[HISS] GaN, gallium-site vacancy next to a zinc atom occupying a gallium lattice site (V_Ga–Zn_Ga), net magnetization 0 μB (q = 0), 1 μB (q = -1), metastable geometry for q = -1 (remark: the same atoms are lower as another defect; from an extrapolated curve; such barriers missed their lab check, and real ones can be far lower): classical h⁺ capture barrier (CCD curve crossing, q_initial = -1) = 0.43 eV